First-principles data

Calculations on oxygen interstitial defect in a-Ga-Zn-O, Ga/Zn = 1/2 (at a site where it rests at charge 0 as a peroxide ion, with O bonded to Zn at 1.97 Å, Ga at 2.21 Å, Zn at 2.24 Å, and O bonded to Zn at 1.93 Å, Zn at 2.00 Å, Fermi level at the conduction band minimum, against ½O2) with HISS (remark: a learned potential made the glass; not checked against measurements, and a related check on crystals missed; a single hole may be bound too weakly; one site in one model) yield a ΔEf (charge -1) of -0.18 eV.
With r2SCAN+rVV10, we obtain for polar orthorhombic (space group No. 29) HfO₂ co-substituted with Y (6.25% of cation sites) and Sc (6.25% of cation sites) plus compensating O-site vacancies (3.12% of O sites) (no applied stress, one SQS realization with cell contents Hf₂₈Y₂Sc₂O₆₂) an average volume per cation of 33.48 Å³ and a mean polar displacement of the anions from their fluorite sites of 0.252 Å.
Calculations on the reaction Al-N + H2O → Al-OH + H-N of one molecule with one Al-N bond in a-Al₃O₃N (at one 1.78 Å bond picked as typical, with the attacked Al bonded to 2 O and 2 N, and the leaving N to 4 Al at angles of 94°, 110° and 116° to the bond, in the product) with r2SCAN+rVV10 (remark: a learned potential made the glass; other bonds change too; the attacked bond doesn't fully break) yield a net Bader charge of the aluminum atom under attack of 2.47 e, a net atomic charge of the leaving N from Bader analysis of -1.99 e, an AIM charge on the oxygen atom from the reactant molecule of -1.52 e and a net atomic charge of the transferred H from Bader analysis of 0.38 e.
With PBEsol + Boltzmann transport with a constant relaxation time, we obtain for Heusler MgNi₂Sn (relaxed using the r2SCAN functional) (remark: the same calculation in r2SCAN missed its lab check on Hall coefficients for a constant mean free path) an ordinary RH at 295 K (low-field limit, negative if electron-like) of 0.335 ×10⁻¹⁰ m³/C.